{"formula": "Fe6Pd12N", "sg": "R-3m", "xc": "r2SCAN", "Bader volume averaged over Fe sites [Å3]": 10.4, "Bader volume averaged over Pd sites [Å3]": 15.7, "Bader volume averaged over N sites [Å3]": 10.2}
{"formula": "orthorhombic Tl2CuCdBr5", "sg": "Cmc21, orthorhombic", "xc": "r2SCAN+rVV10", "Bader volume averaged over Tl sites [Å3]": 29.9, "Bader volume averaged over Cu sites [Å3]": 15.6, "Bader volume averaged over Cd sites [Å3]": 17.2, "Bader volume averaged over Br sites [Å3]": 33.5}
{"formula": "monoclinic La4RuAg2", "sg": "C2/m, monoclinic", "xc": "r2SCAN", "Bader volume averaged over La sites [Å3]": 29.3, "Bader volume averaged over Ru sites [Å3]": 31.6, "Bader volume averaged over Ag sites [Å3]": 30.4}
{"formula": "orthorhombic Hf3GeN", "sg": "Cmcm, orthorhombic", "xc": "r2SCAN", "Bader volume averaged over Hf sites [Å3]": 15.1, "Bader volume averaged over Ge sites [Å3]": 23.2, "Bader volume averaged over N sites [Å3]": 12.1}
{"formula": "YPd7P2", "sg": "I4/mmm", "xc": "r2SCAN", "Bader volume averaged over Y sites [Å3]": 13.2, "Bader volume averaged over Pd sites [Å3]": 17.2, "Bader volume averaged over P sites [Å3]": 13.1}
{"formula": "hexagonal Zr3Fe4Ge2", "sg": "P-62m, hexagonal", "xc": "r2SCAN", "Bader volume averaged over Zr sites [Å3]": 14.3, "Bader volume averaged over Fe sites [Å3]": 15.1, "Bader volume averaged over Ge sites [Å3]": 20.9}
{"formula": "trigonal CePdF6", "sg": "P-31c, trigonal", "xc": "r2SCAN", "Bader volume averaged over Ce sites [Å3]": 16.0, "Bader volume averaged over Pd sites [Å3]": 14.6, "Bader volume averaged over F sites [Å3]": 15.9}
{"formula": "W3Mo5", "sg": "Pmm2", "xc": "r2SCAN", "Bader volume averaged over W sites [Å3]": 16.3, "Bader volume averaged over Mo sites [Å3]": 15.4}
{"formula": "MgFeAl4", "sg": "Pmma", "xc": "r2SCAN", "Bader volume averaged over Mg sites [Å3]": 6.7, "Bader volume averaged over Fe sites [Å3]": 30.9, "Bader volume averaged over Al sites [Å3]": 14.6}
{"formula": "cubic Rb2MgGeBr6", "sg": "Fm-3m, cubic", "xc": "r2SCAN+rVV10", "Bader volume averaged over Rb sites [Å3]": 30.4, "Bader volume averaged over Mg sites [Å3]": 5.9, "Bader volume averaged over Ge sites [Å3]": 16.4, "Bader volume averaged over Br sites [Å3]": 38.4}
{"formula": "hexagonal Ba2Mg2GeSi", "sg": "P-6m2, hexagonal", "xc": "r2SCAN", "Bader volume averaged over Ba sites [Å3]": 30.5, "Bader volume averaged over Mg sites [Å3]": 10.5, "Bader volume averaged over Ge sites [Å3]": 51.3, "Bader volume averaged over Si sites [Å3]": 51.3}
{"formula": "NaBaPt2Pb4", "sg": "Amm2", "xc": "r2SCAN", "Bader volume averaged over Na sites [Å3]": 10.9, "Bader volume averaged over Ba sites [Å3]": 27.2, "Bader volume averaged over Pt sites [Å3]": 28.2, "Bader volume averaged over Pb sites [Å3]": 30.6}
{"formula": "Mg3ZrTi2N6", "sg": "C2/m", "xc": "r2SCAN", "Bader volume averaged over Mg sites [Å3]": 4.7, "Bader volume averaged over Zr sites [Å3]": 10.0, "Bader volume averaged over Ti sites [Å3]": 7.4, "Bader volume averaged over N sites [Å3]": 14.2}
{"formula": "trigonal TiCr3Al2C2", "sg": "P3m1, trigonal", "xc": "r2SCAN", "Bader volume averaged over Ti sites [Å3]": 9.8, "Bader volume averaged over Cr sites [Å3]": 11.3, "Bader volume averaged over Al sites [Å3]": 15.5, "Bader volume averaged over C sites [Å3]": 10.2}
{"formula": "orthorhombic Mg2Ag8Zn", "sg": "Imm2, orthorhombic", "xc": "r2SCAN", "Bader volume averaged over Mg sites [Å3]": 6.5, "Bader volume averaged over Ag sites [Å3]": 20.9, "Bader volume averaged over Zn sites [Å3]": 14.5}
{"formula": "Sr4Ca3Sn3N2", "sg": "Cmmm", "xc": "r2SCAN", "Bader volume averaged over Sr sites [Å3]": 20.7, "Bader volume averaged over Ca sites [Å3]": 15.4, "Bader volume averaged over Sn sites [Å3]": 50.5, "Bader volume averaged over N sites [Å3]": 21.1}